Calculated properties

* gas-phase dissociation AlMe(NH3)⁺ → Al(NH3)⁺ + CH3: ωB97M-V//ωB97X-D3(BJ) (remark: not checked against measurements) dissociation energy at 0 K 1.45 eV
* bond cleavage in gaseous SiHF₂I⁻ yielding SiHF₂⁻ and a neutral I atom: ωB97M-V//ωB97X-D3(BJ) (remark: not checked against measurements) dissociation energy at 0 K 1.97 eV
* breakup of the free negative ion Pd(OH)⁻ into OH and a singly charged palladium anion: ωB97M-V//ωB97X-D3(BJ) (remark: not checked against measurements) dissociation energy at 0 K 3.16 eV
* gas-phase dissociation Ni(CO)(CNMe)⁺ → Ni(CNMe)⁺ + CO, CNMe: methyl isocyanide: ωB97M-V//ωB97X-D3(BJ) (remark: not checked against measurements; unsure, as CCSD(T) disagrees; the double hybrid and the other functionals disagree) dissociation energy at 0 K 1.54 eV
* the gas-phase dissociation WCp(CO)⁺ → WCp⁺ + CO: ωB97M-V//ωB97X-D3(BJ) (remark: not checked against measurements; a ground state's spin is unsure) dissociation energy at 0 K 2.03 eV
* the gas-phase dissociation SiF2Br2⁺ → SiF2Br⁺ + Br: ωB97M-V//ωB97X-D3(BJ) (remark: not checked against measurements) dissociation energy at 0 K 1.45 eV
* breakup of the free negative ion GeOF₂⁻ into GeF₂ and O⁻ fragments: ωB97M-V//ωB97X-D3(BJ) (remark: not checked against measurements; unsure, as CCSD(T) disagrees) dissociation energy at 0 K 3.79 eV
* the gas-phase dissociation Si(SH)4⁺ → Si(SH)3 + SH⁺: ωB97M-V//ωB97X-D3(BJ) (remark: not checked against measurements) dissociation energy at 0 K 5.06 eV